crystal; method; remark; result
cubic SrZrO₃(100) contacted by Ac(100); r2SCAN+rVV10 with HSE06 band edges; this method failed a lab check: a barrier's change between two metals on one substrate; "Schottky barrier Φ_n 0.378 eV; Schottky barrier Φ_p 4.47 eV"
HfO₂(011) [Pbca] contacted by PtCoO₂(0001); r2SCAN+rVV10 with HSE06 band edges; this method failed a lab check: a barrier's change between two metals on one substrate; "Schottky barrier Φ_n 2.40 eV; Schottky barrier Φ_p 3.61 eV"
Cu₂HgSiTe₄(001) contacted by Ti₂C(100); r2SCAN+rVV10 with HSE06 band edges; this method failed a lab check: a barrier's change between two metals on one substrate; "Schottky barrier Φ_n 0.273 eV; Schottky barrier Φ_p 0.420 eV"
I41/amd Sn(110) on Cm B4C(010); r2SCAN+rVV10 with HSE06 band edges; this method failed a lab check: a barrier's change between two metals on one substrate; "Schottky barrier Φ_n 1.90 eV; Schottky barrier Φ_p 1.88 eV"
Pm-3m LaCd(100) on P42/nmc ZrO2(001); r2SCAN+rVV10 with HSE06 band edges; this method failed a lab check: a barrier's change between two metals on one substrate; "Schottky barrier Φ_n 0.669 eV; Schottky barrier Φ_p 5.02 eV"
ZnGeP₂(110) contacted by TiN(100); r2SCAN+rVV10 with HSE06 band edges; this method failed a lab check: a barrier's change between two metals on one substrate; "Schottky barrier Φ_n 1.44 eV; Schottky barrier Φ_p 0.425 eV"
CrN(100) contacted by TiAl(001); r2SCAN+rVV10 with HSE06 band edges; this method failed a lab check: a barrier's change between two metals on one substrate; "Schottky barrier Φ_n 0.328 eV; Schottky barrier Φ_p 1.29 eV"
HfS₂ monolayer contacted by NbSe₂; r2SCAN+rVV10 with HSE06 band edges; this method failed a lab check: a barrier's change between two contacts, against spectra; "Schottky barrier Φ_n 0.843 eV; Schottky barrier Φ_p 1.21 eV"
NaF(100) contacted by TiSe(101̄0); r2SCAN+rVV10 with HSE06 band edges; this method failed a lab check: a barrier's change between two metals on one substrate; "Schottky barrier Φ_n 4.13 eV; Schottky barrier Φ_p 4.70 eV"
Rh/BP(001); r2SCAN with HSE06 band edges; "this method failed a lab check: a barrier's change between two contacts on one III–V crystal; this method failed a lab check: a barrier's change between two nitrides or other such compounds on Si or Ge"; "Schottky barrier Φ_n 1.36 eV; Schottky barrier Φ_p 0.586 eV"
La₂SiO₅(010) contacted by RuO₂(110); r2SCAN+rVV10 with HSE06 band edges; this method failed a lab check: a barrier's change between two metals on one substrate; "Schottky barrier Φ_n 4.08 eV; Schottky barrier Φ_p 2.16 eV"
Pm-3m MgAu(110) on R-3c InF3(01-12), fit 2; r2SCAN+rVV10 with HSE06 band edges; this method failed a lab check: a barrier's change between two metals on one substrate; "Schottky barrier Φ_n 0.126 eV; Schottky barrier Φ_p 6.31 eV"
Tl on ZnTe(001); r2SCAN with HSE06 band edges; "this method failed a lab check: a barrier's change between two contacts on one III–V crystal; this method failed a lab check: a barrier's change between two nitrides or other such compounds on Si or Ge"; "Schottky barrier Φ_n 1.39 eV; Schottky barrier Φ_p 0.571 eV"
BeTe(110) contacted by Ag(110); r2SCAN+rVV10 with HSE06 band edges; this method failed a lab check: a barrier's change between two metals on one substrate; "Schottky barrier Φ_n 1.44 eV; Schottky barrier Φ_p 0.942 eV"
I4/m Nb5Se4(110) on I-42d AgAlSe2(110), fit 2; r2SCAN+rVV10 with HSE06 band edges; this method failed a lab check: a barrier's change between two metals on one substrate; "Schottky barrier Φ_n 0.839 eV; Schottky barrier Φ_p 1.47 eV"
GaSe(0001) [P6₃/mmc] contacted by VTc(111); r2SCAN+rVV10 with HSE06 band edges; this method failed a lab check: a barrier's change between two metals on one substrate; "Schottky barrier Φ_n 0.758 eV; Schottky barrier Φ_p 1.04 eV"
I4/mmm VNi3(101) on R-3m B6As(10-11); r2SCAN+rVV10 with HSE06 band edges; this method failed a lab check: a barrier's change between two metals on one substrate; "Schottky barrier Φ_n 1.57 eV; Schottky barrier Φ_p 1.82 eV"
AcBr₃(101̄1) contacted by TiN(100); r2SCAN+rVV10 with HSE06 band edges; this method failed a lab check: a barrier's change between two metals on one substrate; "Schottky barrier Φ_n 0.665 eV; Schottky barrier Φ_p 4.26 eV"
In(101) on KMgF3(110) (cubic perovskite structure); r2SCAN+rVV10 with HSE06 band edges; -; Schottky barrier Φ_n 3.00 eV
t-ZrO₂(001) contacted by Ta₂Si(101); r2SCAN+rVV10 with HSE06 band edges; this method failed a lab check: a barrier's change between two metals on one substrate; "Schottky barrier Φ_n 1.23 eV; Schottky barrier Φ_p 4.46 eV"
SnSe(100) [Pnma] contacted by NiSi(111); r2SCAN+rVV10 with HSE06 band edges; this method failed a lab check: a barrier's change between two metals on one substrate; "Schottky barrier Φ_n 0.228 eV; Schottky barrier Φ_p 0.755 eV"
Pm-3m RuAl(110) on Pnma CaTiO3(100); r2SCAN+rVV10 with HSE06 band edges; this method failed a lab check: a barrier's change between two metals on one substrate; "Schottky barrier Φ_n 0.328 eV; Schottky barrier Φ_p 3.60 eV"
SrMoO₄(001) contacted by Pt(100); r2SCAN+rVV10 with HSE06 band edges; this method failed a lab check: a barrier's change between two metals on one substrate; "Schottky barrier Φ_n 1.39 eV; Schottky barrier Φ_p 3.80 eV"
Bi₂O₂Se(103) contacted by Sb(0001); r2SCAN+rVV10 with HSE06 band edges; this method failed a lab check: a barrier's change between two metals on one substrate; "Schottky barrier Φ_n -0.162 eV; Schottky barrier Φ_p 1.11 eV"